Simulation summary

Within WC, ZnBi(010) surface (Pbca) (8.1 Å thick film) is found to have a VBM depth below vacuum of 4.30 eV.